- 4H-SiC, substitutional Zr on the C site (ZrC), 4H, C(k) site, q = +1, 1 unpaired e⁻, off-center Zr, no phonon-carrier scattering, n_def = 1×10²⁰ cm⁻³: r²SCAN + T-matrix and Boltzmann transport (remark: this method missed its lab check on dopants that give free carriers; the defect's scattering is probably a little low; leaves out scattering by the defect's spin or reorientation) mean inverse phonon lifetime at 2 THz from defect-induced force-constant changes alone 0.33 ns⁻¹, mean inverse phonon lifetime at 3 THz from defect-induced force-constant changes alone 1.7 ns⁻¹, mean inverse phonon lifetime at 4 THz from defect-induced force-constant changes alone 6.1 ns⁻¹, mean inverse phonon lifetime at 6 THz from defect-induced force-constant changes alone 75 ns⁻¹, mean inverse phonon lifetime at 8 THz from defect-induced force-constant changes alone 230 ns⁻¹, mean inverse phonon lifetime at 12 THz from defect-induced force-constant changes alone 230 ns⁻¹